Computed values

ωB97X-D3(BJ) predicts that gaseous WH4⁺ (doublet, cation of: tungsten tetrahydride) has a W–H distance (center to ligand) of 1.674 Å, a minimum bond angle θ(H–W–H) of 107 ° and a max. bond angle H-W-H of 111 °.
ωB97X-D3(BJ) predicts that gaseous WHCl2⁻ (quintet, anion of: dichlorohydridotungsten) has a distance between the tungsten and hydrogen atoms of 1.733 Å, a length of the shortest bond between central W and ligand Cl of 2.395 Å, a longest center-to-ligand W–Cl distance of 2.408 Å, a Cl-W-Cl bond angle of 149 °, a smallest Cl–W–H valence angle of 94 ° and a ∠(Cl–W–H)_max of 117 °.
ωB97X-D3(BJ) gives gas-phase ligand exchange between WBr₅ and BH₃ to form WHBr₄ and BH₂Br a length of the newly formed W–H bond in the first product of 1.67 Å, a W-H Mayer BO (bond formed, product 1) of 0.91, a Hirshfeld charge of W in the first product of 0.38 e, a r_B–Br (new bond in product 2) of 1.89 Å, a Mayer's bond order for the new boron-bromine bond in the second-listed product of 1.34 and a Hirshfeld partial charge q(B) in the second product of 0.15 e.
ωB97X-D3(BJ) predicts that the reactant complex of the gas-phase ligand exchange WH2Cp2 + Al(CH3)3 → WH(CH3)Cp2 + AlH(CH3)2 (singlet) has a tungsten–hydrogen distance for the bond that the reaction cleaves of 1.70 Å, a Mayer bond order for the tungsten–hydrogen bond that undergoes cleavage in the reaction of 0.74, an aluminum–carbon distance for the bond that the reaction cleaves of 1.98 Å, a Mayer bond order for the aluminum–carbon bond that undergoes cleavage in the reaction of 1.02, a W-C bond distance (bond that forms during the reaction) of 4.02 Å and a Mayer bond order of the new W–C bond made by the reaction of 0.00.
ωB97X-D3(BJ) gives the transition state of the gas-phase protolysis WH2Cp2 + N2H4 → WH(NH2NH)Cp2 + H2 (singlet path) a r_W–H (breaking bond) of 2.45 Å, a W-H Mayer bond order (breaking bond) of 0.67, a r_H–N (breaking bond) of 1.08 Å, a H-N Mayer bond order (breaking bond) of 0.73, a r_W–N (forming bond) of 2.21 Å and a Mayer bond order of the forming W-N bond of 0.52.
ωB97X-D3(BJ) gives gaseous WHCl4 (name: tetrachlorohydridotungsten) a distance between the tungsten and hydrogen atoms of 1.673 Å, a length of the shortest bond between central W and ligand Cl of 2.214 Å, a longest center-to-ligand W–Cl distance of 2.276 Å, a minimum bond angle θ(Cl–W–Cl) of 92 °, a max. bond angle Cl-W-Cl of 151 ° and a smallest Cl–W–H valence angle of 77 °.
ωB97X-D3(BJ) gives the transition state of the gas-phase ligand exchange WH2Cp2 + Zn(C2H5)2 → WH(C2H5)Cp2 + ZnH(C2H5) (singlet path) a r_W–H (breaking bond) of 1.77 Å, a W-H Mayer bond order (breaking bond) of 0.64, a r_Zn–C (breaking bond) of 2.02 Å, a Zn-C Mayer bond order (breaking bond) of 0.80, a r_W–C (forming bond) of 2.90 Å and a Mayer bond order of the forming W-C bond of 0.20.
ωB97X-D3(BJ) predicts that the transition state of the gas-phase insertion WH2Cp2 + SiCl2 → WH(SiHCl2)Cp2 (on the singlet potential energy surface) has a r_W–H (breaking bond) of 2.15 Å, a W-H Mayer bond order (breaking bond) of 0.20, a r_W–Si (forming bond) of 2.66 Å, a Mayer bond order of the forming W-Si bond of 0.65, a r_Si–H (forming bond) of 1.55 Å and a Mayer bond order of the forming Si-H bond of 0.73.
ωB97X-D3(BJ) gives gaseous WHCl2 (name: dichlorohydridotungsten) a distance between the tungsten and hydrogen atoms of 1.718 Å, a W–Cl distance (center to ligand) of 2.253 Å, a Cl-W-Cl bond angle of 128 ° and a Cl–W–H angle of 116 °.
ωB97X-D3(BJ) predicts that the transition state of the gas-phase silylation WH2Cp2 + SiH2Cl2 → WH(SiHCl2)Cp2 + H2 (on the singlet potential energy surface) has a r_W–H (breaking bond) of 1.91 Å, a W-H Mayer bond order (breaking bond) of 0.38, a r_H–Si (breaking bond) of 1.69 Å, a H-Si Mayer bond order (breaking bond) of 0.56, a r_W–Si (forming bond) of 2.58 Å and a Mayer bond order of the forming W-Si bond of 0.78.